First-principles data

At the r2SCAN+rVV10//rev-vdW-DF2 level, the reaction CCHCHCC* → CCHCHC* + C* on Ru(10-11) (remark: not checked against measurements) shows a reaction energy at infinite separation of the adsorbed species of -1.35 eV.
According to rev-vdW-DF2//r2SCAN+rVV10, the reaction MoCl5 → MoCl4* + Cl* at a full inhibitor layer of aniline (bound by aniline → C6H6N* + ½ H2; 2.6 per nm²), less one molecule per cell, on pristine Mo(110) (1.54 nm² supercell) (remark: not checked against measurements) has a reaction energy from the separated reactants to the adsorbed products of -5.87 eV.